First-principles data

r2SCAN gives HfZrNbAu (space group P4mm, tetragonal) an absorptive part of the interband relative permittivity at 3 eV of 13 and an absorptive part of the interband relative permittivity at 5 eV of 11.

r2SCAN predicts that Ta₂CrAl₃ (space group R3̄m, rhombohedral) has an absorptive part of the interband relative permittivity at 3 eV of 15 and an absorptive part of the interband relative permittivity at 5 eV of 8.8.